At the GLLB-SC level, ordered In0.5Ga0.5N (Cm) (-1.6% uniaxial strain along [100]) shows an electron effective mass m* of 0.09 m_e.
According to PBEsol+D3, ordered Sn0.25Ge0.25Si0.5O2 (Immm) has an electron effective mass m* of 0.30 m_e.
According to r²SCAN, Cd1 In2 Mg2 O8 Si1 (Cm) has an electron effective mass m* of 0.30 m_e.
At the PBE level, ordered Ge1.5Si1.5N4 (Imm2) (+2.25% uniaxial strain along [100]) shows an electron effective mass m* of 0.38 m_e.
According to PBE, Ba1 O6 Pb1 Sn1 Zr1 (Pmmm) has an electron effective mass m* of 0.42 m_e.
According to mBJ, Hf2ZrGeO8 (Cm) has an electron effective mass m* of 1.27 m_e.
At the PBEsol level, Ba2 F2 Ga1 O4 Sc1 (I4/mmm) (+1% biaxial strain in the (110) plane) shows an electron effective mass m* of 0.48 m_e.
According to optB88-vdW, Bi4Ti3O12 (C2/m) (at 8 GPa) has an electron effective mass m* of 0.60 m_e.
According to r²SCAN, Al1 Na1 Te2 (I4/mcm) (at 1 GPa) has an electron effective mass m* of 0.30 m_e.
According to rSCAN, quaternary Heusler VMnCoAl (F-43m) (remark: doubtful: the gap is so narrow that the bands may be inverted) has an electron effective mass m* of 0.43 m_e.
At the PBE+U level, Pb3ZrTi2O9 (P4mm) (+2.25% biaxial strain in the (001) plane) shows an electron effective mass m* of 1.03 m_e.
At the PBE level, ordered Ga0.25Al0.75P0.25As0.75 (R3m) (+2% biaxial strain in the (0001) plane, other dimensions held) shows an electron effective mass m* of 0.08 m_e.
According to PBEsol, ordered Mg0.5Zn0.5O (P-6m2) (-2.25% biaxial strain in the (10-10) plane, other dimensions held) has an electron effective mass m* of 0.25 m_e.
According to GLLB-SC, zinc blende HfC (+1.5% uniaxial strain along [001]) (remark: doubtful) has an electron effective mass m* of 0.51 m_e.
At the r²SCAN level, h-BN (P63/mmc) (-3% uniaxial strain along [11-20], other dimensions held) shows an electron effective mass m* of 0.55 m_e.
According to r²SCAN, O6 Pb2 Sc1 V1 (Amm2) (on the lattice of Pb2ScNbO6) has an electron effective mass m* of 1.85 m_e.
At the PBE level, ordered Ge0.5Si2.5N4 (I-4) (+2% biaxial strain in the (110) plane) shows an electron effective mass m* of 0.57 m_e.
At the PBEsol level, smithsonite (ZnCO3) (R-3c) (+0.75% biaxial strain in the (0001) plane) shows an electron effective mass m* of 0.67 m_e.
At the PBE level, ScInGa2O6 (Cm) (+2% biaxial strain in the (001) plane) shows an electron effective mass m* of 0.25 m_e.
At the GLLB-SC level, Au1 Na5 O2 S1 (P4/mmm) (-2.4% biaxial strain in the (001) plane) shows an electron effective mass m* of 0.63 m_e.
According to PBEsol, ordered Sr0.5Ca0.5TiO3 (I-42m) (-4.5% biaxial strain in the (001) plane, other dimensions held) (remark: doubtful) has an electron effective mass m* of 0.89 m_e.
At the r²SCAN level, cubic CaTiO3 shows an electron effective mass m* of 0.59 m_e.
At the PBEsol level, ordered CuIn0.5Al0.5Se2 (P-3m1) shows an electron effective mass m* of 0.13 m_e.
At the PBEsol level, La2PbS4 (I-42d) (-0.8% biaxial strain in the (110) plane) shows an electron effective mass m* of 0.47 m_e.
At the r²SCAN level, SrGe6N8 (Imm2) shows an electron effective mass m* of 0.89 m_e.
According to PBEsol+D3(BJ), Al3 As1 Sb2 (P3m1) has an electron effective mass m* of 0.12 m_e.
At the revTPSS level, SrAl2TiO6 (P4/mmm) shows an electron effective mass m* of 0.87 m_e.
At the r²SCAN level, Be1 Se1 (P42/mnm) shows an electron effective mass m* of 0.45 m_e.
According to r²SCAN, cubic CsPbBr3 (Pm-3m) (-3% uniaxial strain along [110]) (remark: doubtful: the result may have an error that comes from the set-up or the analysis) has an electron effective mass m* of 0.24 m_e.
At the rSCAN level, As1 S3 Tl3 (R3m) (+1% biaxial strain in the (11-20) plane) shows an electron effective mass m* of 0.35 m_e.
At the mBJ level, C4 Hf1 Si3 (P3m1) (at 6 GPa) shows an electron effective mass m* of 0.53 m_e.
According to PBE, Mg4CBr4 (I4/mmm) (at 1.5 GPa) has an electron effective mass m* of 0.13 m_e.